Relaxed structures from a DFT study of Cl at the Σ13 (31-40)[0001] symmetric tilt grain boundary in hcp Ru

They can include metastable forms and reference structures, such as a clean host or a free molecule. Learned potentials proposed many of the starting structures, and made any amorphous part.

A periodic cell (1 Cl and 143 Ru atoms), relaxed in r2SCAN with the first 24 atoms held:
144
Lattice="8.5247 0 0 4.2623 9.7498 0 0 0 23.9904" pbc="T T T"
Ru 3.197 2.252 0.565
Ru 7.459 2.252 0.565
Ru 5.328 8.077 0.669
Ru 9.591 8.077 0.669
Ru 7.459 9.561 0.87
Ru 11.722 9.561 0.87
Ru 5.328 5.434 0.982
Ru 9.591 5.434 0.982
Ru 3.197 6.902 1.822
Ru 7.459 6.902 1.822
Ru 5.328 2.799 1.96
Ru 9.591 2.799 1.96
Ru 5.328 7.674 22.031
Ru 9.591 7.674 22.031
Ru 3.197 2.027 22.169
Ru 7.459 2.027 22.169
Ru 1.066 0.559 23.008
Ru 5.328 0.559 23.008
Ru 3.197 4.686 23.12
Ru 7.459 4.686 23.12
Ru 5.328 3.202 23.321
Ru 9.591 3.202 23.321
Ru 3.197 7.127 23.426
Ru 7.459 7.127 23.426
Ru 3.197 4.311 2.209
Ru 7.457 4.313 2.209
Ru 1.065 0.19 2.477
Ru 5.325 0.189 2.477
Ru 3.196 1.632 3.034
Ru 7.456 1.631 3.033
Ru 5.326 7.279 3.229
Ru 9.588 7.281 3.231
Ru 7.458 8.789 3.573
Ru 11.719 8.79 3.57
Ru 5.325 4.678 3.739
Ru 9.589 4.681 3.729
Ru 3.194 6.146 4.312
Ru 7.455 6.144 4.316
Ru 1.063 2.041 4.519
Ru 5.323 2.044 4.523
Ru 7.457 3.546 4.849
Ru 3.192 3.548 4.852
Ru 5.323 9.182 5.065
Ru 9.588 9.179 5.069
Ru 3.192 0.91 5.607
Ru 7.453 0.913 5.608
Ru 5.326 6.549 5.812
Ru 9.585 6.545 5.818
Ru 11.723 8.05 6.168
Ru 7.451 8.053 6.171
Ru 5.324 3.936 6.364
Ru 9.585 3.941 6.361
Ru 3.199 5.425 6.895
Ru 7.45 5.414 6.904
Ru 1.061 1.304 7.112
Ru 5.318 1.303 7.12
Ru 7.444 2.803 7.441
Ru 3.189 2.812 7.459
Ru 5.324 8.452 7.666
Ru 9.584 8.452 7.659
Ru 3.187 0.167 8.233
Ru 7.443 0.167 8.224
Ru 5.339 5.807 8.408
Ru 9.578 5.816 8.367
Ru 7.466 7.315 8.757
Ru 11.716 7.318 8.751
Ru 5.322 3.212 8.943
Ru 9.563 3.177 8.896
Ru 3.208 4.669 9.465
Ru 7.449 4.669 9.551
Ru 1.057 0.547 9.749
Ru 5.314 0.533 9.764
Ru 3.19 2.037 10.012
Ru 7.414 2.043 9.994
Ru 5.341 7.708 10.161
Ru 9.581 7.712 10.168
Ru 7.429 9.201 11.003
Ru 11.702 9.214 10.973
Ru 5.346 5.066 11.178
Ru 7.461 6.535 11.335
Ru 3.295 6.64 11.348
Ru 5.307 2.618 11.426
Ru 9.456 2.585 11.384
Cl 10.401 4.687 11.383
Ru 9.607 7.547 12.539
Ru 5.386 7.534 12.571
Ru 3.192 1.699 12.658
Ru 7.422 1.676 12.674
Ru 1.051 0.255 12.824
Ru 5.305 0.205 12.871
Ru 7.432 4.311 12.991
Ru 3.305 4.343 13.169
Ru 5.352 2.844 13.837
Ru 9.583 2.858 13.816
Ru 3.205 6.979 13.972
Ru 7.496 6.962 13.958
Ru 5.359 5.474 14.265
Ru 9.596 5.463 14.317
Ru 7.456 9.571 14.478
Ru 11.728 9.573 14.487
Ru 5.338 8.123 15.049
Ru 9.595 8.127 15.055
Ru 3.199 2.475 15.23
Ru 7.468 2.466 15.248
Ru 1.075 0.972 15.584
Ru 5.331 0.971 15.589
Ru 3.215 5.092 15.78
Ru 7.464 5.076 15.771
Ru 5.338 3.601 16.328
Ru 9.599 3.607 16.327
Ru 7.464 7.713 16.536
Ru 11.734 7.711 16.54
Ru 5.339 6.213 16.877
Ru 9.6 6.208 16.869
Ru 3.2 0.565 17.083
Ru 7.465 0.568 17.083
Ru 5.333 8.837 17.629
Ru 9.597 8.831 17.626
Ru 3.203 3.201 17.822
Ru 7.466 3.199 17.825
Ru 1.072 1.69 18.18
Ru 5.331 1.692 18.181
Ru 3.204 5.814 18.389
Ru 7.465 5.81 18.38
Ru 5.334 4.325 18.924
Ru 9.597 4.324 18.924
Ru 7.465 8.439 19.136
Ru 11.727 8.44 19.14
Ru 5.334 6.937 19.473
Ru 9.594 6.937 19.471
Ru 3.201 1.287 19.674
Ru 7.464 1.287 19.674
Ru 5.332 9.566 20.255
Ru 9.593 9.566 20.253
Ru 3.201 3.925 20.42
Ru 7.463 3.925 20.421
Ru 1.068 2.419 20.76
Ru 5.331 2.418 20.759
Ru 3.2 6.518 20.957
Ru 7.463 6.518 20.955
Ru 5.331 5.072 21.515
Ru 9.594 5.072 21.515
Ru 7.462 9.19 21.78
Ru 11.724 9.191 21.782

A periodic cell (1 Cl and 143 Ru atoms), relaxed in r2SCAN with the first 24 atoms held:
144
Lattice="8.5247 0 0 4.2623 9.7498 0 0 0 23.9904" pbc="T T T"
Ru 3.197 2.252 0.565
Ru 7.459 2.252 0.565
Ru 5.328 8.077 0.669
Ru 9.591 8.077 0.669
Ru 7.459 9.561 0.87
Ru 11.722 9.561 0.87
Ru 5.328 5.434 0.982
Ru 9.591 5.434 0.982
Ru 3.197 6.902 1.822
Ru 7.459 6.902 1.822
Ru 5.328 2.799 1.96
Ru 9.591 2.799 1.96
Ru 5.328 7.674 22.031
Ru 9.591 7.674 22.031
Ru 3.197 2.027 22.169
Ru 7.459 2.027 22.169
Ru 1.066 0.559 23.008
Ru 5.328 0.559 23.008
Ru 3.197 4.686 23.12
Ru 7.459 4.686 23.12
Ru 5.328 3.202 23.321
Ru 9.591 3.202 23.321
Ru 3.197 7.127 23.426
Ru 7.459 7.127 23.426
Ru 3.197 4.313 2.22
Ru 7.459 4.313 2.221
Ru 1.066 0.189 2.485
Ru 5.328 0.19 2.483
Ru 3.197 1.633 3.039
Ru 7.46 1.633 3.039
Ru 5.328 7.282 3.237
Ru 9.59 7.281 3.238
Ru 7.461 8.789 3.578
Ru 11.721 8.789 3.578
Ru 5.328 4.679 3.749
Ru 9.591 4.682 3.744
Ru 3.196 6.147 4.322
Ru 7.46 6.145 4.322
Ru 1.066 2.042 4.528
Ru 5.327 2.044 4.529
Ru 3.192 3.549 4.863
Ru 7.463 3.549 4.864
Ru 5.329 9.182 5.078
Ru 9.591 9.182 5.08
Ru 3.196 0.917 5.621
Ru 7.459 0.916 5.621
Ru 5.327 6.546 5.821
Ru 9.589 6.543 5.822
Ru 7.457 8.055 6.181
Ru 11.724 8.056 6.182
Ru 5.327 3.937 6.372
Ru 9.59 3.927 6.401
Ru 3.202 5.418 6.919
Ru 7.452 5.416 6.92
Ru 1.063 1.313 7.145
Ru 5.327 1.308 7.132
Ru 3.2 2.81 7.466
Ru 7.451 2.808 7.46
Ru 5.329 8.477 7.689
Ru 9.591 8.45 7.677
Ru 3.209 0.171 8.234
Ru 7.45 0.174 8.236
Ru 5.328 5.807 8.417
Ru 9.588 5.814 8.413
Ru 7.463 7.312 8.761
Ru 11.719 7.312 8.76
Ru 9.572 3.231 8.93
Ru 5.335 3.22 8.961
Ru 3.203 4.681 9.514
Ru 7.451 4.671 9.539
Ru 1.066 0.463 9.728
Ru 5.336 0.553 9.764
Ru 3.197 2.047 10.038
Ru 7.441 2.039 10.072
Ru 5.33 7.689 10.182
Ru 9.593 7.686 10.172
Ru 7.48 9.181 11.004
Ru 11.713 9.187 11.009
Ru 5.327 5.062 11.162
Ru 9.607 5.078 11.237
Cl 1.287 2.772 11.333
Ru 3.211 6.548 11.333
Ru 7.458 6.539 11.336
Ru 5.31 2.612 11.421
Ru 7.398 1.653 12.641
Ru 5.33 7.465 12.564
Ru 9.594 7.507 12.564
Ru 3.264 1.639 12.673
Ru 1.06 0.099 12.938
Ru 5.34 0.192 12.87
Ru 7.426 4.365 13.008
Ru 3.253 4.379 13.053
Ru 9.577 2.844 13.686
Ru 5.34 2.856 13.819
Ru 3.196 6.959 13.971
Ru 7.464 6.961 13.967
Ru 5.335 5.444 14.246
Ru 9.59 5.45 14.219
Ru 7.468 9.552 14.505
Ru 11.721 9.555 14.511
Ru 5.334 8.122 15.043
Ru 9.593 8.105 15.048
Ru 3.192 2.461 15.204
Ru 7.467 2.459 15.208
Ru 1.065 0.966 15.54
Ru 5.328 0.966 15.58
Ru 3.2 5.061 15.742
Ru 7.462 5.06 15.742
Ru 9.593 3.576 16.248
Ru 5.331 3.584 16.312
Ru 7.464 7.696 16.533
Ru 11.722 7.699 16.529
Ru 5.33 6.186 16.868
Ru 9.592 6.184 16.865
Ru 3.191 0.565 17.071
Ru 7.467 0.567 17.072
Ru 5.33 8.827 17.614
Ru 9.592 8.828 17.617
Ru 3.191 3.196 17.802
Ru 7.47 3.196 17.8
Ru 1.068 1.688 18.168
Ru 5.329 1.687 18.172
Ru 3.198 5.802 18.376
Ru 7.462 5.802 18.375
Ru 5.33 4.319 18.91
Ru 9.593 4.32 18.904
Ru 7.461 8.434 19.13
Ru 11.723 8.434 19.131
Ru 5.329 6.933 19.463
Ru 9.592 6.93 19.46
Ru 3.197 1.283 19.668
Ru 7.461 1.283 19.668
Ru 5.329 9.563 20.244
Ru 9.591 9.563 20.247
Ru 3.199 3.92 20.408
Ru 7.461 3.92 20.407
Ru 1.066 2.415 20.75
Ru 5.329 2.416 20.754
Ru 7.461 6.514 20.95
Ru 3.197 6.514 20.95
Ru 5.329 5.066 21.507
Ru 9.591 5.066 21.506
Ru 7.46 9.19 21.773
Ru 11.722 9.191 21.774

A periodic cell (1 Cl and 143 Ru atoms), relaxed in r2SCAN with the first 24 atoms held:
144
Lattice="8.5247 0 0 4.2623 9.7498 0 0 0 23.9904" pbc="T T T"
Ru 3.197 2.252 0.565
Ru 7.459 2.252 0.565
Ru 5.328 8.077 0.669
Ru 9.591 8.077 0.669
Ru 7.459 9.561 0.87
Ru 11.722 9.561 0.87
Ru 5.328 5.434 0.982
Ru 9.591 5.434 0.982
Ru 3.197 6.902 1.822
Ru 7.459 6.902 1.822
Ru 5.328 2.799 1.96
Ru 9.591 2.799 1.96
Ru 5.328 7.674 22.031
Ru 9.591 7.674 22.031
Ru 3.197 2.027 22.169
Ru 7.459 2.027 22.169
Ru 1.066 0.559 23.008
Ru 5.328 0.559 23.008
Ru 3.197 4.686 23.12
Ru 7.459 4.686 23.12
Ru 5.328 3.202 23.321
Ru 9.591 3.202 23.321
Ru 3.197 7.127 23.426
Ru 7.459 7.127 23.426
Ru 3.201 4.308 2.218
Ru 7.462 4.309 2.218
Ru 1.071 0.185 2.484
Ru 5.332 0.188 2.479
Ru 3.203 1.631 3.039
Ru 7.464 1.629 3.038
Ru 5.333 7.272 3.234
Ru 9.593 7.271 3.232
Ru 7.469 8.784 3.575
Ru 11.724 8.784 3.58
Ru 5.334 4.667 3.746
Ru 9.597 4.67 3.742
Ru 3.204 6.132 4.316
Ru 7.465 6.129 4.314
Ru 1.074 2.031 4.535
Ru 5.338 2.03 4.528
Ru 3.204 3.54 4.864
Ru 7.47 3.537 4.864
Ru 5.337 9.172 5.074
Ru 9.599 9.158 5.099
Ru 3.209 0.896 5.626
Ru 7.475 0.894 5.625
Ru 5.337 6.536 5.816
Ru 9.599 6.537 5.82
Ru 7.467 8.036 6.17
Ru 11.741 8.03 6.16
Ru 5.338 3.928 6.374
Ru 9.602 3.952 6.391
Ru 3.214 5.421 6.912
Ru 7.461 5.403 6.915
Ru 1.077 1.284 7.117
Ru 5.35 1.291 7.118
Ru 3.215 2.787 7.456
Ru 7.473 2.786 7.459
Ru 9.637 8.443 7.645
Ru 5.331 8.43 7.674
Ru 7.493 0.142 8.225
Ru 3.2 0.167 8.171
Ru 9.611 5.733 8.398
Ru 5.333 5.795 8.419
Ru 7.479 7.273 8.735
Ru 3.21 7.293 8.815
Ru 5.337 3.167 8.948
Ru 9.6 3.167 8.947
Ru 3.202 4.611 9.479
Ru 7.468 4.608 9.482
Ru 1.095 0.469 9.85
Ru 5.399 0.54 9.772
Ru 3.199 2.003 10.037
Ru 7.511 1.991 10.04
Ru 5.355 7.715 10.19
Cl 8.91 8.216 10.298
Ru 5.253 4.985 11.131
Ru 9.587 5.026 11.066
Ru 3.221 6.483 11.267
Ru 5.339 2.582 11.414
Ru 9.619 2.635 11.428
Ru 7.322 6.367 11.356
Ru 11.812 9.11 11.478
Ru 7.311 8.972 11.826
Ru 9.618 7.431 12.406
Ru 5.281 7.438 12.568
Ru 3.188 1.755 12.688
Ru 7.444 1.773 12.688
Ru 5.327 0.272 12.932
Ru 1.014 0.305 12.955
Ru 3.183 4.377 13.047
Ru 7.435 4.363 13.048
Ru 5.312 2.888 13.825
Ru 9.568 2.892 13.839
Ru 3.172 6.978 13.928
Ru 7.445 6.997 13.91
Ru 9.572 5.493 14.21
Ru 5.312 5.485 14.254
Ru 11.705 9.599 14.448
Ru 7.439 9.619 14.456
Ru 9.575 8.122 14.947
Ru 5.315 8.139 15.019
Ru 3.184 2.482 15.25
Ru 7.442 2.479 15.255
Ru 1.049 0.981 15.59
Ru 5.313 0.966 15.577
Ru 3.174 5.097 15.747
Ru 7.452 5.093 15.753
Ru 5.314 3.618 16.325
Ru 9.58 3.618 16.326
Ru 7.455 7.729 16.502
Ru 11.702 7.726 16.5
Ru 9.576 6.224 16.848
Ru 5.318 6.222 16.854
Ru 3.187 0.581 17.1
Ru 7.445 0.575 17.086
Ru 5.319 8.845 17.614
Ru 9.579 8.843 17.603
Ru 3.187 3.21 17.822
Ru 7.449 3.211 17.82
Ru 1.055 1.707 18.186
Ru 5.32 1.703 18.18
Ru 3.187 5.827 18.367
Ru 7.452 5.829 18.367
Ru 5.321 4.338 18.918
Ru 9.583 4.338 18.917
Ru 7.453 8.444 19.122
Ru 11.713 8.444 19.122
Ru 5.321 6.948 19.46
Ru 9.584 6.946 19.455
Ru 3.191 1.294 19.672
Ru 7.452 1.292 19.671
Ru 5.324 9.57 20.248
Ru 9.585 9.569 20.245
Ru 3.193 3.933 20.42
Ru 7.455 3.933 20.42
Ru 1.062 2.426 20.758
Ru 5.325 2.425 20.757
Ru 3.192 6.524 20.948
Ru 7.456 6.523 20.948
Ru 5.324 5.076 21.512
Ru 9.587 5.076 21.512
Ru 7.457 9.19 21.778
Ru 11.719 9.191 21.776

A periodic cell (1 Cl and 143 Ru atoms), relaxed in r2SCAN with the first 24 atoms held:
144
Lattice="8.5247 0 0 4.2623 9.7498 0 0 0 23.9904" pbc="T T T"
Ru 3.197 2.252 0.565
Ru 7.459 2.252 0.565
Ru 5.328 8.077 0.669
Ru 9.591 8.077 0.669
Ru 7.459 9.561 0.87
Ru 11.722 9.561 0.87
Ru 5.328 5.434 0.982
Ru 9.591 5.434 0.982
Ru 3.197 6.902 1.822
Ru 7.459 6.902 1.822
Ru 5.328 2.799 1.96
Ru 9.591 2.799 1.96
Ru 5.328 7.674 22.031
Ru 9.591 7.674 22.031
Ru 3.197 2.027 22.169
Ru 7.459 2.027 22.169
Ru 1.066 0.559 23.008
Ru 5.328 0.559 23.008
Ru 3.197 4.686 23.12
Ru 7.459 4.686 23.12
Ru 5.328 3.202 23.321
Ru 9.591 3.202 23.321
Ru 3.197 7.127 23.426
Ru 7.459 7.127 23.426
Ru 3.197 4.314 2.214
Ru 7.459 4.313 2.214
Ru 1.066 0.193 2.474
Ru 5.327 0.193 2.474
Ru 3.197 1.634 3.034
Ru 7.46 1.634 3.033
Ru 5.327 7.285 3.231
Ru 9.591 7.285 3.23
Ru 7.459 8.794 3.569
Ru 11.722 8.796 3.567
Ru 5.329 4.683 3.738
Ru 9.591 4.683 3.738
Ru 3.197 6.144 4.31
Ru 7.459 6.15 4.312
Ru 5.326 2.048 4.519
Ru 1.067 2.051 4.519
Ru 7.459 3.554 4.848
Ru 3.197 3.553 4.854
Ru 5.333 9.188 5.069
Ru 9.586 9.186 5.069
Ru 3.194 0.921 5.608
Ru 7.46 0.925 5.611
Ru 5.329 6.549 5.806
Ru 9.59 6.55 5.804
Ru 7.46 8.055 6.165
Ru 11.725 8.056 6.159
Ru 5.327 3.945 6.361
Ru 9.592 3.946 6.363
Ru 3.199 5.429 6.913
Ru 7.462 5.424 6.903
Ru 1.071 1.316 7.117
Ru 5.319 1.318 7.111
Ru 3.196 2.822 7.458
Ru 7.455 2.82 7.453
Ru 5.332 8.455 7.663
Ru 9.596 8.457 7.654
Ru 7.45 0.18 8.13
Ru 3.2 0.18 8.23
Ru 5.333 5.808 8.402
Ru 9.588 5.816 8.408
Ru 7.473 7.323 8.749
Ru 11.723 7.32 8.738
Ru 9.594 3.233 8.946
Ru 5.318 3.233 8.951
Ru 3.197 4.679 9.51
Ru 7.461 4.656 9.495
Ru 1.073 0.538 9.706
Ru 5.284 0.512 9.715
Ru 3.186 2.06 10.029
Ru 7.437 2.078 9.994
Ru 5.384 7.671 10.159
Ru 9.57 7.733 10.169
Ru 7.457 9.166 10.999
Ru 5.331 5.029 11.115
Ru 9.601 5.04 11.107
Ru 7.471 6.509 11.335
Ru 3.196 6.556 11.322
Cl 12.15 9.658 11.267
Ru 5.304 2.581 11.421
Ru 9.585 2.622 11.429
Ru 5.374 7.426 12.57
Ru 9.579 7.468 12.565
Ru 3.183 1.662 12.672
Ru 7.427 1.711 12.736
Ru 5.269 0.118 12.944
Ru 1.081 0.137 12.987
Ru 3.2 4.312 12.991
Ru 7.467 4.322 13.02
Ru 5.313 2.853 13.82
Ru 9.604 2.853 13.828
Ru 3.201 6.951 13.943
Ru 7.472 6.939 13.979
Ru 5.327 5.425 14.239
Ru 9.599 5.427 14.237
Ru 7.467 9.548 14.518
Ru 11.711 9.553 14.553
Ru 5.327 8.104 15.044
Ru 9.6 8.098 15.05
Ru 3.197 2.461 15.24
Ru 7.458 2.463 15.247
Ru 1.066 0.955 15.589
Ru 5.327 0.96 15.593
Ru 3.2 5.06 15.765
Ru 7.462 5.059 15.761
Ru 5.33 3.588 16.332
Ru 9.591 3.588 16.331
Ru 7.46 7.693 16.541
Ru 11.725 7.691 16.537
Ru 5.328 6.186 16.872
Ru 9.592 6.185 16.873
Ru 3.196 0.556 17.089
Ru 7.46 0.562 17.098
Ru 5.329 8.822 17.627
Ru 9.59 8.821 17.626
Ru 3.198 3.189 17.824
Ru 7.461 3.189 17.832
Ru 1.067 1.685 18.191
Ru 5.327 1.682 18.188
Ru 3.198 5.797 18.382
Ru 7.46 5.799 18.383
Ru 5.33 4.316 18.923
Ru 9.592 4.317 18.923
Ru 7.46 8.43 19.139
Ru 11.723 8.43 19.137
Ru 5.328 6.926 19.467
Ru 9.592 6.927 19.467
Ru 3.197 1.278 19.68
Ru 7.459 1.278 19.681
Ru 5.329 9.56 20.253
Ru 9.592 9.561 20.253
Ru 3.198 3.921 20.421
Ru 7.46 3.922 20.422
Ru 1.067 2.413 20.762
Ru 5.328 2.414 20.762
Ru 3.198 6.513 20.956
Ru 7.46 6.513 20.955
Ru 5.328 5.069 21.515
Ru 9.591 5.069 21.516
Ru 7.46 9.189 21.779
Ru 11.722 9.188 21.779

A periodic cell (1 Cl and 143 Ru atoms), relaxed in r2SCAN with the first 24 atoms held:
144
Lattice="8.5247 0 0 4.2623 9.7498 0 0 0 23.9904" pbc="T T T"
Ru 3.197 2.252 0.565
Ru 7.459 2.252 0.565
Ru 5.328 8.077 0.669
Ru 9.591 8.077 0.669
Ru 7.459 9.561 0.87
Ru 11.722 9.561 0.87
Ru 5.328 5.434 0.982
Ru 9.591 5.434 0.982
Ru 3.197 6.902 1.822
Ru 7.459 6.902 1.822
Ru 5.328 2.799 1.96
Ru 9.591 2.799 1.96
Ru 5.328 7.674 22.031
Ru 9.591 7.674 22.031
Ru 3.197 2.027 22.169
Ru 7.459 2.027 22.169
Ru 1.066 0.559 23.008
Ru 5.328 0.559 23.008
Ru 3.197 4.686 23.12
Ru 7.459 4.686 23.12
Ru 5.328 3.202 23.321
Ru 9.591 3.202 23.321
Ru 3.197 7.127 23.426
Ru 7.459 7.127 23.426
Ru 3.197 4.307 2.214
Ru 7.461 4.308 2.212
Ru 1.068 0.186 2.468
Ru 5.331 0.184 2.475
Ru 3.2 1.625 3.033
Ru 7.464 1.626 3.031
Ru 5.328 7.269 3.226
Ru 9.593 7.27 3.229
Ru 7.462 8.783 3.563
Ru 11.725 8.783 3.566
Ru 5.331 4.667 3.731
Ru 9.593 4.667 3.734
Ru 3.2 6.124 4.309
Ru 7.462 6.126 4.308
Ru 1.069 2.02 4.534
Ru 5.33 2.024 4.526
Ru 7.458 3.531 4.847
Ru 3.203 3.533 4.852
Ru 5.334 9.165 5.06
Ru 9.595 9.161 5.066
Ru 3.207 0.885 5.617
Ru 7.458 0.891 5.611
Ru 5.331 6.535 5.812
Ru 9.597 6.527 5.808
Ru 7.472 8.027 6.149
Ru 11.728 8.036 6.161
Ru 9.591 3.925 6.349
Ru 5.332 3.925 6.353
Ru 3.199 5.392 6.909
Ru 7.475 5.397 6.9
Ru 1.076 1.295 7.088
Ru 5.328 1.277 7.124
Ru 3.191 2.787 7.443
Ru 7.453 2.788 7.446
Ru 5.356 8.414 7.623
Ru 9.598 8.428 7.658
Ru 7.455 0.145 8.187
Ru 3.23 0.157 8.22
Ru 5.332 5.752 8.381
Ru 9.593 5.754 8.414
Ru 3.206 7.253 8.71
Ru 7.49 7.278 8.71
Ru 5.307 3.169 8.935
Ru 9.593 3.179 8.926
Ru 3.196 4.603 9.483
Ru 7.458 4.612 9.472
Ru 5.321 0.41 9.859
Ru 3.197 1.944 10.03
Ru 7.389 2.061 10.047
Ru 5.427 7.624 10.137
Cl 0.269 0.032 10.188
Ru 9.605 7.694 10.191
Ru 5.324 5.043 11.124
Ru 9.59 4.982 11.148
Ru 3.176 6.443 11.311
Ru 7.471 6.435 11.319
Ru 5.283 2.601 11.409
Ru 9.591 2.552 11.353
Ru 7.524 8.942 11.758
Ru 11.611 8.958 11.88
Ru 5.334 7.432 12.549
Ru 9.57 7.394 12.568
Ru 3.165 1.758 12.675
Ru 7.451 1.782 12.693
Ru 5.31 0.302 12.996
Ru 1.057 0.27 13.057
Ru 3.214 4.388 13.052
Ru 7.437 4.403 13.06
Ru 5.318 2.91 13.829
Ru 9.584 2.921 13.798
Ru 3.193 7.012 13.936
Ru 7.45 7.004 13.954
Ru 5.316 5.505 14.271
Ru 9.584 5.49 14.277
Ru 7.457 9.629 14.484
Ru 11.701 9.641 14.5
Ru 5.322 8.154 15.03
Ru 9.581 8.153 15.03
Ru 3.188 2.501 15.247
Ru 7.452 2.502 15.251
Ru 1.055 1.001 15.586
Ru 5.316 1.004 15.603
Ru 3.192 5.1 15.779
Ru 7.451 5.102 15.779
Ru 5.321 3.622 16.335
Ru 9.584 3.622 16.332
Ru 7.454 7.735 16.526
Ru 11.715 7.738 16.524
Ru 5.321 6.227 16.876
Ru 9.586 6.228 16.871
Ru 3.187 0.595 17.107
Ru 7.454 0.597 17.115
Ru 5.322 8.855 17.624
Ru 9.584 8.856 17.625
Ru 3.19 3.221 17.826
Ru 7.453 3.22 17.827
Ru 1.061 1.717 18.198
Ru 5.322 1.717 18.198
Ru 3.191 5.837 18.382
Ru 7.455 5.838 18.382
Ru 5.325 4.347 18.926
Ru 9.587 4.345 18.923
Ru 7.455 8.454 19.134
Ru 11.717 8.454 19.134
Ru 5.324 6.957 19.47
Ru 9.587 6.956 19.47
Ru 3.193 1.3 19.682
Ru 7.455 1.301 19.683
Ru 5.325 9.577 20.256
Ru 9.588 9.577 20.257
Ru 3.194 3.938 20.426
Ru 7.457 3.937 20.428
Ru 1.064 2.432 20.764
Ru 5.326 2.433 20.764
Ru 3.195 6.526 20.954
Ru 7.458 6.526 20.954
Ru 5.326 5.079 21.518
Ru 9.589 5.079 21.518
Ru 7.458 9.192 21.783
Ru 11.721 9.193 21.783

A periodic cell (1 Cl and 144 Ru atoms), relaxed in r2SCAN with the first 24 atoms held:
145
Lattice="8.5247 0 0 4.2623 9.7498 0 0 0 23.9904" pbc="T T T"
Ru 3.197 2.252 0.565
Ru 7.459 2.252 0.565
Ru 5.328 8.077 0.669
Ru 9.591 8.077 0.669
Ru 7.459 9.561 0.87
Ru 11.722 9.561 0.87
Ru 5.328 5.434 0.982
Ru 9.591 5.434 0.982
Ru 3.197 6.902 1.822
Ru 7.459 6.902 1.822
Ru 5.328 2.799 1.96
Ru 9.591 2.799 1.96
Ru 5.328 7.674 22.031
Ru 9.591 7.674 22.031
Ru 3.197 2.027 22.169
Ru 7.459 2.027 22.169
Ru 1.066 0.559 23.008
Ru 5.328 0.559 23.008
Ru 3.197 4.686 23.12
Ru 7.459 4.686 23.12
Ru 5.328 3.202 23.321
Ru 9.591 3.202 23.321
Ru 3.197 7.127 23.426
Ru 7.459 7.127 23.426
Ru 3.202 4.314 2.206
Ru 7.464 4.313 2.203
Ru 1.073 0.193 2.468
Ru 5.335 0.193 2.47
Ru 3.205 1.633 3.027
Ru 7.468 1.631 3.026
Ru 5.334 7.286 3.221
Ru 9.597 7.286 3.22
Ru 7.469 8.796 3.559
Ru 11.732 8.795 3.563
Ru 5.34 4.682 3.731
Ru 9.601 4.683 3.727
Ru 3.21 6.146 4.299
Ru 7.472 6.15 4.294
Ru 1.079 2.047 4.51
Ru 5.341 2.048 4.511
Ru 3.209 3.553 4.843
Ru 7.474 3.551 4.844
Ru 5.344 9.188 5.06
Ru 9.605 9.189 5.06
Ru 3.213 0.922 5.594
Ru 7.475 0.922 5.597
Ru 5.344 6.551 5.787
Ru 9.611 6.555 5.781
Ru 7.479 8.058 6.152
Ru 11.74 8.057 6.155
Ru 5.348 3.938 6.353
Ru 9.609 3.94 6.353
Ru 3.223 5.422 6.877
Ru 7.485 5.43 6.857
Ru 1.08 1.303 7.103
Ru 5.35 1.314 7.1
Ru 3.222 2.812 7.446
Ru 7.484 2.816 7.444
Ru 5.352 8.448 7.643
Ru 9.612 8.451 7.649
Ru 3.229 0.172 8.192
Ru 7.475 0.161 8.192
Ru 5.343 5.83 8.365
Ru 9.635 5.831 8.36
Ru 3.227 7.325 8.744
Ru 7.484 7.317 8.719
Ru 5.354 3.223 8.941
Ru 9.648 3.224 8.936
Ru 7.456 4.761 9.406
Ru 3.265 4.685 9.457
Ru 1.09 0.507 9.674
Ru 5.349 0.54 9.712
Ru 3.242 2.034 9.977
Ru 7.45 1.992 9.995
Ru 5.358 7.709 10.159
Ru 9.614 7.712 10.159
Ru 7.478 9.192 10.937
Ru 9.764 5.165 10.954
Ru 11.744 9.186 10.953
Ru 5.346 5.058 11.172
Ru 3.285 6.57 11.335
Ru 7.46 6.623 11.347
Ru 1.178 2.37 11.396
Ru 5.261 2.564 11.424
Cl 8.061 3.827 11.374
Ru 5.369 7.515 12.587
Ru 9.607 7.479 12.568
Ru 3.218 1.625 12.699
Ru 7.403 1.616 12.722
Ru 5.311 0.142 12.904
Ru 1.052 0.172 12.917
Ru 3.176 4.307 13.01
Ru 7.278 4.352 13.308
Ru 5.261 2.815 13.848
Ru 9.591 2.823 13.825
Ru 7.456 6.946 14.007
Ru 3.172 6.96 13.971
Ru 9.579 5.426 14.286
Ru 5.246 5.463 14.308
Ru 7.443 9.545 14.53
Ru 11.704 9.547 14.524
Ru 5.307 8.098 15.078
Ru 9.576 8.104 15.064
Ru 3.167 2.45 15.263
Ru 7.432 2.459 15.26
Ru 5.307 0.949 15.614
Ru 1.042 0.955 15.603
Ru 3.166 5.061 15.789
Ru 7.438 5.083 15.829
Ru 5.296 3.591 16.344
Ru 9.561 3.587 16.343
Ru 7.443 7.691 16.559
Ru 11.702 7.694 16.553
Ru 5.302 6.196 16.902
Ru 9.573 6.189 16.89
Ru 7.443 0.549 17.107
Ru 3.175 0.556 17.103
Ru 5.315 8.821 17.642
Ru 9.574 8.82 17.64
Ru 3.177 3.187 17.837
Ru 7.439 3.188 17.838
Ru 1.047 1.681 18.196
Ru 5.313 1.68 18.195
Ru 3.18 5.797 18.398
Ru 7.444 5.805 18.417
Ru 5.316 4.317 18.935
Ru 9.576 4.316 18.934
Ru 11.71 8.431 19.147
Ru 7.448 8.432 19.155
Ru 5.314 6.929 19.487
Ru 9.581 6.928 19.483
Ru 3.186 1.28 19.686
Ru 7.448 1.278 19.688
Ru 5.319 9.563 20.262
Ru 9.582 9.562 20.26
Ru 3.188 3.921 20.428
Ru 7.45 3.921 20.431
Ru 1.059 2.414 20.767
Ru 5.322 2.413 20.768
Ru 3.189 6.511 20.964
Ru 7.452 6.511 20.966
Ru 5.321 5.07 21.523
Ru 9.584 5.07 21.522
Ru 7.456 9.191 21.787
Ru 11.718 9.189 21.785
